Simulation summary

1. antiferrodistortive strontium titanium trioxide, Ag dopant on a Ti site, charge -1, spin 1, about C1 symmetry, nucleus: Ti with 6 O at 1.84 to 2.06 Å, 3.9 Å from the atom with the most spin, mean of 3 alike: PBEsol on HSE06 geometries (remark: not checked against measurements; some of the distortion may be the host's own) CQ(⁴⁷Ti) -14.2 MHz
2. periclase (magnesium monoxide), complex of an O vacancy and a Ti dopant on a Mg site, charge 0, spin 1, about C4v symmetry, nucleus: Ti with 5 O at 2.14 to 2.27 Å, part of the defect and with the most spin: r2SCAN on HSE06 geometries (remark: not checked against measurements) CQ(⁴⁷Ti) -27.9 MHz
3. 2H-aluminium nitride, complex of a Ti dopant on an Al site and a Mg dopant on an Al site, charge +1, spin 1/2, about Cs symmetry, nucleus: Ti with 4 N at 1.88 to 1.93 Å, part of the defect, 4.99 Å from the atom with the most spin: DFT-HSE06 (remark: not checked against measurements) CQ(⁴⁷Ti) 11.7 MHz, quadrupolar asymmetry parameter ηQ 0.37
4. rutile (titanium(IV) oxide), Mn dopant on a Ti site, charge 0, spin 3/2, about D2h symmetry, nucleus: Ti with 6 O at 1.93 to 1.99 Å, 2.93 Å from the atom with the most spin, mean of 2 alike: DFT-HSE06 (remark: not checked against measurements) CQ(⁴⁷Ti) -21.4 MHz, quadrupolar asymmetry parameter ηQ 0.09
5. hafnium(IV) oxide [Pca2₁], complex of a Ti dopant on a Hf site and a Si dopant on a Hf site, charge -3, spin 3/2, about C1 symmetry, nucleus: Ti with 7 O at 2.19 to 2.40 Å, part of the defect and with the most spin: PBEsol on HSE06 geometries (remark: not checked against measurements; a state with opposed spins is lower; the ground state is unsure; the electron may be partly the host's own) CQ(⁴⁷Ti) -24.0 MHz
6. m-zirconium(IV) oxide, complex of an O vacancy and a Ti dopant on a Zr site, charge +1, spin 1/2, on the O site with 3 Zr at a mean 2.09 Å, about C1 symmetry, nucleus: Ti with 6 O at 1.95 to 2.33 Å, part of the defect and with the most spin: DFT-HSE06 (remark: not checked against measurements) CQ(⁴⁷Ti) -39.5 MHz, quadrupolar asymmetry parameter ηQ 0.69
7. zircon-type hafnium(IV) silicate, complex of a Ti dopant on a Hf site and a P dopant on a Si site, charge 0, spin 1/2, about C2v symmetry, nucleus: Ti with 8 O at 2.08 to 2.63 Å, part of the defect and with the most spin: PBEsol on HSE06 geometries (remark: not checked against measurements) CQ(⁴⁷Ti) -42.4 MHz